Simulation summary

compound & system & method & remark & result \\
\hline
bare (0001)-oriented cobalt surface & surface Co atom (bonded to 9 Co, and to Ga of the adsorbate; level with the adsorbate-free surface's top heavy atom; one of 2 alike) beside intact adsorbed GaMe3, θ = 1.19 nm⁻² & r²SCAN ΔSCF on r²SCAN+rVV10 geometries & its lab check passed, but had no case like this; at best metastable, as a reacted form is lower; about the mean of a spin-split line & XPS chemical shift of Co 2p3/2 from the substrate component -0.09 eV; initial-state contribution to the substrate-referenced cobalt 2p3/2 binding-energy shift -0.12 eV; Co 2p3/2 core-level shift from the substrate line (final-state part only) 0.03 eV \\
bare (111)-oriented copper surface & Co atom (bonded to 4 C, and to 3 Cu of the surface; one of 2 alike) of intact adsorbed dicobalt hexacarbonyl tert-butylacetylene, θ = 0.67 nm⁻² & r²SCAN ΔSCF on r²SCAN+rVV10 geometries & not checked against measurements; partly dissociated, with a bond stretched by over 18%; less sure for a transition metal in a compound & core-level Co 2p3/2 binding-energy shift (relative to Co bonded to 5 C and Co in gaseous CCTBA, after adding the adsorbate-free surface's work function) -2.64 eV; initial-state part of the Co 2p3/2 shift (relative to Co bonded to 5 C and Co in gaseous CCTBA, after adding the adsorbate-free surface's work function) -0.41 eV; final-state (screening) part of the Co 2p3/2 shift (relative to Co bonded to 5 C and Co in gaseous CCTBA, after adding the adsorbate-free surface's work function) -2.23 eV \\
bare Pt(111) & Co atom (in C11H10Co2O5; bonded to 4 C, and to Pt of the surface) of the adsorbed product of the step CCTBA → CO* + C11H10Co2O5* (CCTBA dissociates at its Co-C bond), coverage 0.94 per nm² & PBEsol ΔSCF on r²SCAN+rVV10 geometries & not checked against measurements; the program warned about the relaxation's electronic state; the product may have lower forms; less sure for a transition metal in a compound & core-level Co 2p3/2 binding-energy shift (relative to Co bonded to 5 C and Co in gaseous CCTBA, after adding the adsorbate-free surface's work function) -1.86 eV \\
bare (111)-oriented iridium surface & Co atom (bonded to 4 C, and to Ir of the surface) of intact adsorbed dicobalt hexacarbonyl tert-butylacetylene, θ = 0.63 nm⁻² & r²SCAN ΔSCF on r²SCAN+rVV10 geometries & not checked against measurements; partly dissociated, with a bond stretched by over 18%; at best metastable, as a reacted form is lower; less sure for a transition metal in a compound & core-level Co 2p3/2 binding-energy shift (relative to Co bonded to 5 C and Co in gaseous CCTBA, after adding the adsorbate-free surface's work function) -2.59 eV; initial-state part of the Co 2p3/2 shift (relative to Co bonded to 5 C and Co in gaseous CCTBA, after adding the adsorbate-free surface's work function) -0.33 eV; final-state (screening) part of the Co 2p3/2 shift (relative to Co bonded to 5 C and Co in gaseous CCTBA, after adding the adsorbate-free surface's work function) -2.26 eV \\
bare CoSi2(111), ending in a Si-Co-Si trilayer & surface Co atom (bonded to 7 Si, and to I of the adsorbate; 0.5 Å below the adsorbate-free surface's top heavy atom; one of 3 alike) beside intact adsorbed SiI4, coverage 0.91 per nm² & RPBE ΔSCF on r²SCAN+rVV10 geometries & its lab check passed, but had no case like this; at best metastable, as a reacted form is lower & XPS chemical shift of Co 2p3/2 from the substrate component -0.27 eV \\